Relaxed structures from a DFT study of these cases:
- Pt on Si's site with added H near the interface of Si3N4 on Si(001)
- Pt on Si's site near the interface of Si3N4 on Si(001)

They can include metastable forms and reference structures, such as a clean host or a free molecule. Learned potentials proposed many of the starting structures, and made any amorphous part.

A periodic cell (H18N72PtSi162, charge -1, net moment 1 μB), relaxed in HSE06:
253
Lattice="11.5491 0 0 0 11.5491 0 0.5542 0.4135 28.1478" pbc="T T T"
N 6.869 3.531 0.033
Si 6.557 8.944 0.03
N 11.409 5.008 0.111
N 6.548 10.63 0.119
H 0.097 5.978 0.272
N 4.046 3.937 0.467
N 4.155 0.222 0.573
Si 9.707 0.451 0.801
Si 9.923 4.549 0.982
Si 9.716 8.472 0.96
Si 2.491 3.459 1.146
Si 5.646 3.797 1.214
Si 2.548 11.518 1.236
Si 2.824 7.719 1.342
Si 5.641 11.407 1.41
Si 5.216 7.828 1.552
Si 9.963 2.361 2.219
Si 2.133 5.654 2.342
Si 9.774 6.387 2.368
Si 5.89 5.802 2.508
Si 9.634 10.201 2.48
Si 5.991 1.911 2.575
Si 2.173 9.636 2.579
Si 2.271 1.803 2.705
Si 5.717 9.673 2.929
Si 8.035 2.153 3.725
Si 0.19 6.044 3.691
Si 0.201 2.142 3.786
Si 7.879 6.043 3.766
Si 0.104 9.876 3.762
Si 3.971 5.764 3.885
Si 7.827 9.843 3.949
Si 4.148 1.923 4.059
Si 3.844 9.73 4.225
Si 0.184 4.103 5.107
Si 7.933 4.073 5.114
Si 0.176 7.913 5.127
Si 0.167 0.215 5.19
Si 7.896 0.261 5.224
Si 7.856 7.878 5.231
Si 4.05 3.922 5.303
Si 3.953 7.69 5.314
Si 4.008 0.116 5.498
Si 9.831 4.053 6.515
Si 9.818 7.84 6.53
Si 9.813 0.167 6.596
Si 2.063 4.023 6.562
Si 6.026 4.025 6.56
Si 2.021 7.833 6.605
Si 5.937 7.827 6.592
Si 2.012 0.192 6.687
Si 6.019 0.176 6.685
Si 9.816 2.142 7.907
Si 9.812 5.946 7.932
Si 9.82 9.74 7.925
Si 2.039 2.144 7.983
Si 5.983 2.139 7.978
Si 2.053 5.924 7.96
Si 5.974 5.926 7.959
Si 5.981 9.74 7.968
Si 2.066 9.751 7.966
Si 4.011 2.144 9.286
Si 7.919 2.137 9.311
Si 11.684 2.144 9.345
Si 4.012 5.948 9.28
Si 7.892 5.934 9.318
Si 11.707 5.932 9.337
Si 7.91 9.702 9.312
Si 11.714 9.731 9.344
Si 4.021 9.754 9.288
Si 4.025 0.162 10.568
Si 11.718 0.163 10.613
Si 7.939 11.692 10.555
Si 7.881 4.048 10.719
Si 3.999 4.063 10.669
Si 11.703 4.057 10.732
Si 4.018 7.835 10.698
Si 7.873 7.805 10.748
Si 11.733 7.815 10.755
Si 5.998 11.709 11.833
Si 2.11 0.221 11.927
Si 5.908 4.024 12.038
Si 9.81 11.671 11.969
Si 2.103 4.076 12.069
Si 9.796 4.051 12.099
Si 2.13 7.84 12.134
Si 5.912 7.803 12.114
Si 9.799 7.774 12.117
Si 5.815 2 13.223
Si 9.808 2.048 13.296
Si 2.24 2.108 13.314
Si 2.098 9.886 13.326
Si 5.975 9.864 13.271
Si 9.803 9.757 13.357
Si 2.14 5.918 13.586
Si 5.871 5.864 13.551
Si 9.798 5.902 13.6
Si 7.79 1.996 14.489
Si 11.795 2.035 14.557
Si 4.06 10.136 14.589
Si 7.864 9.74 14.678
Si 11.726 9.793 14.707
Pt 4.08 2.306 14.777
Si 7.798 5.82 14.922
Si 11.768 5.916 14.985
Si 4.014 5.868 15.104
Si 4.12 8.256 15.941
Si 7.85 11.727 15.924
Si 11.675 11.75 16.002
Si 7.823 3.704 16.069
Si 11.737 3.778 16.097
Si 7.769 7.858 16.138
Si 4.05 0.452 16.156
Si 11.85 7.984 16.234
Si 3.942 3.656 16.695
H 9.617 9.802 17.121
Si 9.705 0.685 17.258
Si 9.788 3.156 17.264
Si 9.747 8.31 17.292
Si 2.012 0.269 17.408
Si 2.366 8.692 17.39
Si 6.04 11.705 17.411
Si 5.901 8.531 17.453
Si 6.142 3.209 17.676
Si 1.797 3.315 17.78
N 6.082 10.123 18.182
N 2.123 10.26 18.252
N 6.305 1.545 18.488
N 1.594 1.642 18.504
N 2.771 7.449 18.553
N 5.648 7.373 18.729
H 6.35 6.639 18.756
N 9.799 3.995 18.87
H 11.587 7.212 18.898
H 6.819 10.076 18.892
N 6.655 4.34 18.965
N 1.317 4.541 18.976
Si 4.176 6.845 19.412
N 11.145 9.89 19.429
Si 9.94 11.154 19.377
N 4.015 5.118 19.467
Si 1.36 7.352 19.542
Si 9.839 8.714 19.604
Si 8.228 4.07 19.678
Si 11.317 4.246 19.768
Si 1.257 10.162 19.778
Si 0.766 1.364 20.056
N 8.767 10.072 20.108
N 10.662 0.853 20.243
Si 6.425 1.703 20.231
Si 5.373 4.312 20.198
Si 2.464 4.917 20.276
H 10.04 1.631 20.427
N 7.83 2.633 20.636
N 1.643 8.752 20.552
N 5.112 2.717 20.718
N 0.485 2.919 20.667
N 1.743 6.358 20.83
N 1.596 11.541 20.812
H 4.004 10.249 20.89
N 9.315 7.77 20.991
H 6.146 8.689 21.038
N 8.398 5.058 21.094
N 4.161 7.19 21.192
N 10.949 5.068 21.281
N 6 0.579 21.523
Si 2.585 7.742 21.531
H 6.521 5.796 21.613
Si 8.369 9.228 21.588
N 5.782 5.11 21.679
Si 9.6 6.158 21.687
N 6.641 9.245 21.731
N 3.083 4.39 21.823
N 3.999 10.412 21.896
Si 8.307 3.602 22.002
Si 11.247 3.49 22.051
Si 4.889 1.804 22.165
Si 4.282 5.714 22.209
Si 2.656 11.485 22.227
Si 5.713 10.589 22.294
N 3.175 1.585 22.37
N 9.785 2.781 22.393
H 11.602 8.728 22.455
Si 2.505 3.117 22.837
H 11.02 11.588 22.809
N 11.314 7.965 23.054
N 2.414 8.089 23.12
N 0.824 3.054 23.223
N 8.978 9.552 23.225
N 9.281 6.431 23.421
N 8.002 3.817 23.715
N 5.441 2.033 23.826
Si 9.821 8.095 23.821
N 2.095 10.852 23.805
N 10.89 11.541 23.817
N 8.226 0.952 23.874
Si 9.11 2.422 23.911
N 4.219 5.951 23.92
Si 1.112 7.436 23.939
N 6.063 10.823 24.008
N 1.366 5.797 24.114
Si 9.231 11.086 24.181
H 4.423 7.932 24.254
Si 2.665 9.264 24.313
Si 6.59 0.883 24.449
N 3.081 3.528 24.381
H 0.607 5.283 24.548
Si 8.396 5.333 24.482
N 4.296 8.836 24.698
Si 11.992 2.752 24.844
Si 2.834 5.202 24.753
Si 0.799 11.551 24.773
N 7.042 6.294 24.898
Si 5.491 5.64 25.021
N 10.285 2.526 25.076
Si 4.465 2.792 25.073
N 1.404 8.45 25.324
Si 5.561 9.773 25.288
N 1.296 1.491 25.538
N 10.098 8.408 25.547
N 5.232 4.14 25.792
N 11.953 4.088 25.912
N 8.804 10.835 25.855
N 9.123 4.898 26.015
N 11.886 10.726 26.145
N 6.577 1.006 26.193
N 3.928 1.724 26.317
Si 10.312 3.733 26.255
N 6.983 8.836 26.284
Si 11.659 9.051 26.252
Si 6.769 7.07 26.449
Si 8.819 9.225 26.351
N 2.818 5.335 26.496
N 4.759 10.574 26.53
N 5.193 6.515 26.571
Si 2.311 1.714 26.943
Si 5.042 0.629 27.004
H 4.037 10.037 26.988
Si 7.999 11.932 27.034
Si 4.443 5.059 27.074
Si 1.425 4.568 27.169
H 10.249 3.249 27.636
Si 8.586 5.086 27.682
N 7.788 6.583 27.698
Si 11.994 11.08 27.823
N 9.029 1.318 27.907
N 2.071 3.177 27.942
N 11.597 9.258 28.018
N 2.034 11.883 27.998
H 7.764 2.978 28.125
H 8.383 7.315 28.072
H 2.998 8.317 28.061
N 8.84 8.997 28.058

A periodic cell (H18N72PtSi162, charge -1, net moment 3 μB), relaxed in HSE06:
253
Lattice="11.5491 0 0 0 11.5491 0 0.5542 0.4135 28.1478" pbc="T T T"
N 6.869 3.53 0.035
Si 6.557 8.941 0.028
N 11.411 5.006 0.107
N 6.547 10.628 0.117
H 0.1 5.975 0.269
N 4.045 3.938 0.466
N 4.155 0.22 0.57
Si 9.707 0.45 0.802
Si 9.925 4.547 0.981
Si 9.716 8.47 0.96
Si 2.491 3.46 1.144
Si 5.646 3.799 1.215
Si 2.548 11.519 1.235
Si 2.822 7.722 1.347
Si 5.641 11.406 1.408
Si 5.215 7.83 1.553
Si 9.962 2.361 2.221
Si 2.131 5.657 2.349
Si 9.774 6.386 2.371
Si 5.889 5.804 2.512
Si 9.633 10.2 2.483
Si 5.989 1.912 2.576
Si 2.172 9.64 2.583
Si 2.27 1.804 2.705
Si 5.717 9.676 2.93
Si 8.033 2.156 3.729
Si 0.188 6.05 3.701
Si 0.2 2.145 3.79
Si 7.878 6.047 3.773
Si 0.104 9.881 3.769
Si 3.97 5.768 3.891
Si 7.825 9.847 3.954
Si 4.146 1.927 4.06
Si 3.844 9.735 4.227
Si 0.182 4.106 5.114
Si 7.929 4.076 5.121
Si 0.173 7.922 5.14
Si 0.166 0.22 5.198
Si 7.893 0.266 5.231
Si 7.852 7.883 5.241
Si 4.048 3.925 5.307
Si 3.951 7.697 5.32
Si 4.006 0.121 5.502
Si 9.828 4.057 6.522
Si 9.811 7.855 6.545
Si 9.81 0.175 6.605
Si 2.062 4.028 6.569
Si 6.021 4.028 6.568
Si 2.023 7.843 6.617
Si 5.931 7.835 6.604
Si 2.012 0.2 6.696
Si 6.014 0.183 6.694
Si 9.811 2.147 7.92
Si 9.813 5.953 7.936
Si 9.806 9.757 7.948
Si 5.977 2.144 7.989
Si 2.038 2.151 7.994
Si 2.055 5.929 7.967
Si 5.967 5.929 7.968
Si 2.068 9.763 7.981
Si 5.971 9.75 7.982
Si 7.912 2.148 9.323
Si 4.007 2.152 9.306
Si 4.008 5.949 9.298
Si 7.891 5.949 9.316
Si 11.708 5.932 9.342
Si 7.889 9.729 9.341
Si 4.019 9.771 9.317
Si 11.683 2.149 9.355
Si 11.711 9.735 9.353
Si 4.016 0.182 10.607
Si 7.896 0.174 10.599
Si 11.708 0.166 10.621
Si 3.998 4.065 10.697
Si 7.882 4.067 10.717
Si 11.715 4.061 10.745
Si 4.014 7.841 10.71
Si 7.867 7.816 10.752
Si 11.731 7.814 10.758
Si 5.96 0.224 11.921
Si 2.09 0.207 11.956
Si 9.797 11.671 11.971
Si 2.109 4.064 12.109
Si 5.919 4.07 12.053
Si 9.797 4.067 12.095
Si 2.123 7.823 12.141
Si 5.913 7.82 12.121
Si 9.795 7.78 12.116
Si 5.864 2.115 13.318
Si 9.806 2.057 13.275
Si 2.08 9.862 13.332
Si 5.968 9.876 13.282
Si 2.165 2.089 13.361
Si 9.794 9.758 13.36
Si 2.153 5.913 13.611
Si 5.869 5.894 13.571
Si 9.801 5.912 13.601
Si 7.842 2.018 14.516
Si 11.739 2.023 14.581
Si 4.044 10.074 14.586
Si 7.858 9.744 14.681
Si 11.711 9.782 14.714
Pt 4.028 2.248 14.777
Si 7.806 5.839 14.924
Si 11.767 5.918 14.988
Si 4.025 5.892 15.139
Si 4.118 8.239 15.95
Si 7.841 11.729 15.923
Si 11.652 11.733 16.015
Si 4.014 0.346 16.109
Si 7.856 3.729 16.076
Si 11.729 3.781 16.095
Si 7.766 7.868 16.146
Si 11.846 7.98 16.243
Si 3.993 3.774 16.582
H 9.618 9.803 17.132
Si 9.688 0.68 17.267
Si 9.798 3.153 17.272
Si 9.744 8.311 17.298
Si 2.37 8.694 17.39
Si 6.013 11.703 17.384
Si 2.008 11.792 17.392
Si 5.894 8.543 17.457
Si 6.157 3.216 17.644
Si 1.823 3.314 17.735
N 6.088 10.135 18.181
N 2.111 10.25 18.261
N 1.632 1.643 18.479
N 6.275 1.552 18.46
N 2.772 7.445 18.551
N 5.649 7.383 18.734
H 6.36 6.659 18.767
N 9.81 3.991 18.871
H 11.586 7.201 18.893
H 6.838 10.095 18.878
N 6.659 4.336 18.95
N 1.335 4.529 18.95
N 4.022 5.107 19.445
Si 4.177 6.84 19.404
N 11.141 9.884 19.437
Si 9.941 11.151 19.379
Si 1.359 7.343 19.535
Si 9.834 8.711 19.608
Si 8.233 4.065 19.667
Si 11.334 4.243 19.755
Si 1.252 10.152 19.785
Si 0.792 1.366 20.033
N 8.768 10.073 20.118
N 10.683 0.863 20.21
Si 6.419 1.699 20.208
Si 5.38 4.308 20.184
Si 2.471 4.904 20.26
H 10.064 1.647 20.38
N 7.83 2.623 20.616
N 1.635 8.738 20.555
N 5.113 2.715 20.708
N 0.507 2.919 20.655
N 1.745 6.341 20.817
N 1.601 11.538 20.805
H 4.004 10.239 20.886
N 9.312 7.764 20.991
H 6.151 8.69 21.025
N 8.402 5.049 21.085
N 4.158 7.176 21.185
N 10.955 5.06 21.271
N 6 0.575 21.507
Si 2.581 7.725 21.526
H 6.524 5.794 21.601
Si 8.367 9.222 21.591
N 5.786 5.107 21.665
Si 9.603 6.149 21.681
N 6.64 9.238 21.73
N 3.091 4.382 21.811
N 4.001 10.407 21.892
Si 11.254 3.482 22.037
Si 8.312 3.589 21.988
Si 4.894 1.801 22.155
Si 4.286 5.705 22.201
Si 2.66 11.482 22.221
Si 5.714 10.586 22.286
N 3.18 1.581 22.363
N 9.791 2.769 22.378
H 11.602 8.72 22.45
Si 2.51 3.112 22.827
H 11.023 11.581 22.806
N 11.315 7.959 23.052
N 2.416 8.08 23.116
N 0.828 3.048 23.214
N 8.978 9.544 23.227
N 9.286 6.421 23.416
N 8.008 3.808 23.703
N 5.445 2.03 23.818
Si 9.822 8.086 23.819
N 2.097 10.848 23.799
N 10.892 11.534 23.814
N 8.23 0.945 23.868
Si 9.117 2.414 23.899
N 4.223 5.943 23.913
Si 1.113 7.431 23.936
N 6.064 10.821 24.001
N 1.369 5.791 24.109
H 4.427 7.93 24.246
Si 9.233 11.08 24.179
Si 2.667 9.259 24.306
Si 6.593 0.879 24.444
N 3.083 3.522 24.373
H 0.61 5.276 24.541
Si 8.398 5.324 24.474
Si 2.837 5.197 24.746
N 4.299 8.832 24.692
Si 11.997 2.75 24.836
Si 0.802 11.546 24.769
N 7.045 6.286 24.892
Si 5.494 5.634 25.015
N 10.29 2.522 25.066
Si 4.467 2.787 25.066
N 1.406 8.447 25.32
Si 5.563 9.771 25.282
N 1.299 1.488 25.533
N 10.101 8.402 25.545
N 5.233 4.134 25.788
N 11.954 4.083 25.907
N 8.807 10.831 25.854
N 9.122 4.888 26.01
N 11.89 10.723 26.143
N 6.579 1.002 26.188
Si 10.313 3.725 26.249
Si 11.661 9.047 26.25
N 3.93 1.72 26.311
N 6.985 8.832 26.28
Si 8.821 9.221 26.349
Si 6.772 7.065 26.442
N 2.82 5.331 26.49
N 4.761 10.57 26.525
N 5.196 6.51 26.565
Si 2.313 1.712 26.939
Si 5.043 0.625 26.999
H 4.04 10.033 26.981
Si 8.001 11.929 27.032
Si 4.445 5.054 27.069
Si 1.426 4.565 27.163
H 10.252 3.244 27.631
Si 8.588 5.081 27.678
N 7.791 6.579 27.692
Si 11.994 11.078 27.821
N 9.03 1.315 27.905
N 2.073 3.175 27.939
N 11.597 9.256 28.016
N 2.035 11.882 27.996
H 7.762 2.977 28.128
H 8.385 7.312 28.067
H 2.994 8.321 28.067
N 8.84 8.994 28.057

A periodic cell (H18N72PtSi162, charge -2), relaxed in HSE06:
253
Lattice="11.5491 0 0 0 11.5491 0 0.5542 0.4135 28.1478" pbc="T T T"
N 6.867 3.532 0.032
Si 6.555 8.944 0.028
N 11.406 5.008 0.107
N 6.545 10.63 0.117
H 0.102 5.974 0.279
N 4.043 3.938 0.465
N 4.152 0.224 0.569
Si 9.704 0.452 0.801
Si 9.92 4.55 0.982
Si 9.713 8.472 0.959
Si 2.488 3.461 1.144
Si 5.643 3.799 1.213
Si 2.545 11.52 1.235
Si 2.821 7.723 1.343
Si 5.638 11.409 1.407
Si 5.213 7.83 1.551
Si 9.96 2.362 2.221
Si 2.131 5.656 2.343
Si 9.772 6.389 2.369
Si 5.887 5.804 2.509
Si 9.631 10.202 2.479
Si 5.987 1.913 2.575
Si 2.17 9.64 2.58
Si 2.268 1.805 2.705
Si 5.711 9.678 2.926
Si 8.03 2.158 3.728
Si 0.189 6.047 3.693
Si 0.198 2.144 3.789
Si 7.875 6.048 3.768
Si 0.102 9.88 3.765
Si 3.969 5.767 3.888
Si 7.821 9.85 3.945
Si 4.145 1.927 4.06
Si 3.842 9.734 4.226
Si 0.181 4.106 5.111
Si 7.928 4.078 5.119
Si 0.174 7.915 5.13
Si 0.164 0.218 5.195
Si 7.891 0.265 5.227
Si 7.848 7.888 5.229
Si 4.048 3.926 5.307
Si 3.951 7.696 5.317
Si 4.005 0.12 5.502
Si 9.827 4.058 6.519
Si 9.809 7.85 6.524
Si 9.807 0.171 6.6
Si 2.061 4.027 6.569
Si 6.022 4.029 6.568
Si 2.021 7.838 6.612
Si 5.933 7.834 6.598
Si 2.01 0.196 6.694
Si 6.014 0.181 6.692
Si 9.81 2.145 7.912
Si 9.795 5.961 7.926
Si 9.822 9.743 7.929
Si 2.036 2.148 7.992
Si 5.978 2.143 7.987
Si 2.05 5.929 7.967
Si 5.968 5.931 7.967
Si 5.976 9.747 7.978
Si 2.067 9.755 7.976
Si 4.008 2.149 9.3
Si 7.915 2.138 9.32
Si 11.678 2.152 9.348
Si 4.01 5.947 9.294
Si 7.883 5.928 9.33
Si 11.687 5.958 9.321
Si 7.911 9.698 9.315
Si 4.018 9.766 9.307
Si 11.715 9.746 9.354
Si 4.026 0.174 10.595
Si 11.737 0.177 10.63
Si 7.946 11.685 10.555
Si 7.851 4.042 10.741
Si 3.984 4.063 10.69
Si 11.671 4.088 10.704
Si 4.017 7.84 10.708
Si 7.87 7.802 10.756
Si 11.736 7.828 10.761
Si 6.017 11.699 11.842
Si 2.117 0.29 11.968
Si 2.05 4.119 12.039
Si 9.818 11.677 11.97
Si 5.882 3.973 12.079
Si 9.783 4.051 12.095
Si 5.912 7.782 12.128
Si 9.801 7.778 12.122
Si 2.133 7.867 12.15
Si 5.814 1.942 13.281
Si 9.812 2.05 13.3
Si 2.231 2.221 13.332
Si 5.987 9.849 13.273
Si 2.126 9.924 13.335
Si 9.818 9.762 13.361
Si 5.849 5.838 13.566
Si 2.142 5.932 13.588
Si 9.793 5.9 13.6
Si 7.807 1.971 14.481
Si 11.792 2.064 14.538
Si 4.091 10.139 14.611
Si 7.878 9.732 14.681
Si 11.748 9.811 14.707
Pt 4.061 2.258 14.781
Si 7.792 5.801 14.921
Si 11.768 5.924 14.983
Si 4.001 5.854 15.137
Si 4.142 8.251 15.937
Si 7.868 11.715 15.934
Si 11.721 11.774 15.992
Si 7.808 3.679 16.064
Si 11.729 3.787 16.096
Si 7.778 7.841 16.134
Si 4.14 0.43 16.176
Si 11.865 7.994 16.23
Si 3.902 3.64 16.64
H 9.612 9.798 17.132
Si 9.737 0.684 17.243
Si 9.782 3.156 17.256
Si 9.757 8.305 17.283
Si 2.069 0.277 17.4
Si 2.389 8.699 17.385
Si 6.068 11.657 17.438
Si 5.92 8.518 17.464
Si 6.104 3.191 17.654
Si 1.8 3.323 17.771
N 6.15 10.087 18.228
N 2.135 10.262 18.253
N 6.304 1.528 18.492
N 1.608 1.645 18.504
N 2.78 7.453 18.557
H 6.33 6.579 18.713
N 5.661 7.344 18.73
N 9.792 3.99 18.871
H 11.59 7.219 18.899
H 6.922 10.028 18.899
N 6.645 4.327 18.955
N 1.307 4.548 18.977
Si 4.181 6.839 19.407
N 11.154 9.886 19.429
Si 9.952 11.153 19.363
N 4.008 5.115 19.473
Si 1.365 7.357 19.537
Si 9.848 8.71 19.596
Si 8.217 4.064 19.668
Si 11.311 4.244 19.761
Si 1.266 10.162 19.769
Si 0.772 1.364 20.043
N 8.778 10.069 20.103
N 10.668 0.846 20.246
Si 6.421 1.699 20.222
Si 5.369 4.304 20.185
Si 2.454 4.918 20.272
H 10.046 1.628 20.41
N 7.823 2.631 20.637
N 1.648 8.755 20.555
N 5.105 2.711 20.716
N 0.481 2.917 20.663
N 1.74 6.362 20.83
N 1.6 11.541 20.809
H 4.001 10.233 20.894
N 9.32 7.77 20.991
H 6.159 8.706 21.014
N 8.391 5.058 21.088
N 4.163 7.187 21.192
N 10.945 5.066 21.28
N 6.001 0.58 21.526
Si 2.587 7.74 21.527
H 6.513 5.789 21.601
Si 8.375 9.23 21.578
N 5.778 5.099 21.674
Si 9.595 6.154 21.679
N 6.647 9.246 21.727
N 3.073 4.389 21.823
N 4 10.409 21.898
Si 11.244 3.488 22.044
Si 8.302 3.603 21.995
Si 4.888 1.803 22.16
Si 4.28 5.708 22.2
Si 2.655 11.484 22.22
Si 5.715 10.589 22.288
N 3.174 1.583 22.375
N 9.781 2.783 22.392
H 11.601 8.71 22.428
Si 2.501 3.115 22.832
H 11.017 11.593 22.805
N 11.315 7.97 23.056
N 2.416 8.087 23.119
N 0.819 3.052 23.221
N 8.977 9.553 23.223
N 9.278 6.431 23.417
N 7.998 3.818 23.713
N 5.44 2.033 23.826
Si 9.819 8.095 23.813
N 2.095 10.852 23.804
N 10.889 11.543 23.814
N 8.224 0.952 23.874
Si 9.106 2.424 23.907
N 4.218 5.947 23.915
Si 1.112 7.437 23.936
N 6.063 10.821 24.006
N 1.364 5.798 24.115
H 4.422 7.934 24.248
Si 9.229 11.086 24.177
Si 2.665 9.264 24.309
Si 6.587 0.882 24.445
N 3.076 3.526 24.38
H 0.603 5.283 24.543
Si 8.394 5.334 24.476
Si 2.832 5.201 24.747
N 4.295 8.834 24.699
Si 11.988 2.752 24.84
Si 0.798 11.55 24.768
N 7.039 6.293 24.896
Si 5.488 5.638 25.016
N 10.281 2.525 25.074
Si 4.461 2.791 25.068
N 1.404 8.45 25.324
Si 5.56 9.773 25.285
N 1.292 1.491 25.537
N 10.097 8.407 25.543
N 5.229 4.138 25.79
N 11.949 4.086 25.911
N 8.803 10.834 25.853
N 9.12 4.899 26.013
N 11.884 10.726 26.141
N 6.575 1.005 26.191
Si 11.657 9.051 26.248
N 3.925 1.723 26.314
Si 10.308 3.733 26.252
N 6.981 8.835 26.281
Si 8.818 9.224 26.347
Si 6.766 7.069 26.445
N 2.815 5.334 26.492
N 4.758 10.574 26.528
N 5.19 6.514 26.568
Si 2.308 1.714 26.94
Si 5.039 0.629 27.001
H 4.036 10.036 26.985
Si 7.997 11.931 27.031
Si 4.441 5.058 27.07
Si 1.423 4.568 27.165
H 10.244 3.251 27.633
Si 8.585 5.087 27.68
N 7.785 6.583 27.695
Si 11.99 11.081 27.82
N 9.027 1.317 27.904
N 2.069 3.177 27.939
N 11.594 9.259 28.014
N 2.031 11.884 27.995
H 7.761 2.98 28.126
H 8.379 7.316 28.07
H 2.995 8.321 28.061
N 8.838 8.997 28.055
